First-principles data

Crystal; Space group; Functional; Bandgap (r2SCAN, SOC not included) [eV]
TaBaRbS4; Pnma, orthorhombic; r2SCAN; 2.79
SnBeCu2Se4; I-4, tetragonal; r2SCAN; 0.48
C16H14O4S2; P-1, triclinic; r2SCAN; 3.07